First-principles data

r2SCAN+rVV10 predicts that Re2Hg3O8 [P-1] (no spin) has a ΔHf of -1.31 eV/atom.
r2SCAN+U gives Fe2O3 [C2/c] a ΔHf of -1.66 eV/atom. Experiment gives Fe2O3 (R-3c) a formation enthalpy of -823 kJ/mol (298 K).
r2SCAN gives Cd4CsS4Br [P3m1] a ΔHf of -0.98 eV/atom.
r2SCAN gives IrRb2Cs2O4 [C2/m] a ΔHf of -1.34 eV/atom.
PBE gives VMo2C3 [P63/mmc] a ΔHf of -0.22 eV/atom.
r2SCAN+D4 predicts that bismuthinite (Bi2S3) [Pnma] has a ΔHf of -0.45 eV/atom. In the lab, it shows a formation enthalpy of -143.1 kJ/mol (orthorhombic, 298 K).
r2SCAN+rVV10 predicts that BaMn(BO3)2 [R-3] has a ΔHf of -2.66 eV/atom.
r2SCAN predicts that Sc5Mn3Fe2Ni20 [C2] has a ΔHf of -0.32 eV/atom.
PBE predicts that Mn2NbScGe2 [Pmn21] has a ΔHf of -0.44 eV/atom.
PBE gives BiSr3I3 [Pm-3m] a ΔHf of -1.47 eV/atom.
r2SCAN predicts that Ru3Ni2Hf3B2 [Pbam] has a ΔHf of -0.67 eV/atom.
r2SCAN gives CuNiPd2Te2 [P-4m2] a ΔHf of -0.14 eV/atom.
r2SCAN+U gives VCrCa2O6 [P21/c] a ΔHf of -2.86 eV/atom.
r2SCAN predicts that HgLi3 [I-43m] has a ΔHf of -0.24 eV/atom.
HSEsol predicts that TlRbSe2 [I-4m2] has a ΔHf of -0.72 eV/atom.
r2SCAN predicts that GaIrSr [Imma] has a ΔHf of -0.44 eV/atom.
PBEsol gives ZrVGe [I4/mmm] a ΔHf of -0.73 eV/atom.
r2SCAN+rVV10 gives NaAsS2 [P21/c] a ΔHf of -0.72 eV/atom.
r2SCAN+U predicts that CoTeO3 [R-3] has a ΔHf of -1.23 eV/atom.
r2SCAN predicts that PtYSi [P-6m2] has a ΔHf of -1.25 eV/atom.
r2SCAN+rVV10 predicts that WCrSi4N8 [P-6m2] has a ΔHf of -1.09 eV/atom.
PBE0 gives BaZn(CO3)2 [R-3c] a ΔHf of -1.93 eV/atom.
rev-vdW-DF2 predicts that GaLa3I4 [Immm] has a ΔHf of -1.19 eV/atom.
r2SCAN+rVV10 predicts that AuCs2Cl [P4/mmm] has a ΔHf of -1.31 eV/atom.
r2SCAN+U gives MnCaO2 [Pmmn] a ΔHf of -2.61 eV/atom.
r2SCAN+rVV10 predicts that SrNi3O6 [C2/m] has a ΔHf of -1.55 eV/atom.
r2SCAN predicts that Ruddlesden-Popper ZrBa2S4 has a ΔHf of -2.23 eV/atom.
r2SCAN predicts that CsSiCl3 [R3m] has a ΔHf of -1.46 eV/atom.
PBE predicts that MnNiMgF6 [C2/m] has a ΔHf of -2.51 eV/atom.
r2SCAN predicts that NiCuLa2O6 [R-3] has a ΔHf of -2.38 eV/atom.
r2SCAN gives CuCaBa [P21/m] a ΔHf of -0.03 eV/atom.
r2SCAN predicts that W2MgLi2O8 [P-1] has a ΔHf of -2.53 eV/atom.